Calculated properties

slab model of the orthorhombic Pca21 Hf₀.₅Zr₀.₅O₂ (110) surface (free-standing, 8 cation layers), polar axis: c, cation order: alternating Hf/Zr planes, cell: 1×2, adsorbates: none by r²SCAN on r²SCAN+rVV10 geometries (remark: not checked against measurements) → surface energy (mean of both faces) 1.7 J/m2, energy relative to the bulk monoclinic (P21/c) phase 549.9 meV per cation, energy of the crystal that it was cut from relative to the bulk monoclinic (P21/c) phase 55.3 meV per cation, magnitude of the difference between its faces' vacuum levels 0.00 eV
unsupported (101) nanosheet comprising 3 cationic layers of t-ZrO₂ (P42/nmc), orientation given in the axes of a 3.6 × 3.6 × 5.2 Å cell, both faces clean by one-shot HSE06 on r²SCAN+rVV10 orbitals and geometries (remark: not checked against measurements) → surface energy (mean of both faces) 1.1 J/m2, energy relative to the bulk monoclinic (P21/c) phase 640.3 meV per cation, energy of the crystal that it was cut from relative to the bulk monoclinic (P21/c) phase 96.6 meV per cation
a free-standing (111) film of 5 cation layers cut from polar orthorhombic (Pca21) HfO2, polar axis c, with 1 × (NH2⁻ added on the positive face and H⁺ added on the negative face) per 45 Å² cell by r²SCAN+rVV10 (remark: not checked against measurements) → surface energy (mean of both faces, relative to the crystal and free NH3 at 0 K) 1.4 J/m2, energy relative to the bulk monoclinic (P21/c) phase and free NH3 at 0 K 427.1 meV per cation, energy of the crystal that it was cut from relative to the bulk monoclinic (P21/c) phase 44.8 meV per cation, energy change from the bare film (per pair of charges put on the faces, taking up NH3, negative if favorable) -2.240 eV